r2SCAN+rVV10//rev-vdW-DF2 run on reaction Mo((CH3)3CN)2(N(CH3)2)2* → Mo(CH3C(CH2)(CH3)N)((CH3)3CN)(N(CH3)2)2* + H* on Mo(321) precovered with 5.4 Si per nm², in-plane cell area 1.67 nm² (remark: the same calculation in rev-vdW-DF2 missed its lab check on clean surfaces' barriers) finished: barrier height from the adsorbed reactant to the transition state = 0.80 eV, apparent activation energy relative to the gas-phase reactant = -2.55 eV
RPBE//rev-vdW-DF2 run on reaction Ir(C2H4)2(Cp)* → Ir(C2H4)2* + (Cp)* on Ir(111) precovered with 5.0 O per nm², in-plane cell area 1.61 nm² (remark: the saddle is mainly another motion than the bond's breaking; the reactant is unbound in this method, so this means little) finished: barrier height from the adsorbed reactant to the transition state = 1.75 eV
RPBE//rev-vdW-DF2 run on N2H4* → NH2NH* + H* on Rh(111) precovered with 11.9 F/nm², in-plane cell area 1.01 nm² (remark: a lower path, on which other bonds change too, may exist) finished: barrier height from the adsorbed reactant to the transition state = 2.51 eV, reverse activation barrier from the separately adsorbed products = 1.42 eV, ETS(covered) − ETS(clean), both relative to the gas phase = 0.34 eV
optB88-vdW//rev-vdW-DF2 run on reaction Ru(cymene)(tmm)* → Ru(cyclo[C(CH(CH3)2)CHCHC(CH2)CHCH])(tmm)* + H* on Ru(0001) precovered with 10.1 H per nm², 1.59 nm² cell, cymene: p-cymene, tmm: trimethylenemethane (remark: the same calculation in rev-vdW-DF2 missed its lab check on clean surfaces' barriers; the search may have missed a lower arrangement of the layer) finished: barrier height from the adsorbed reactant to the transition state = 0.37 eV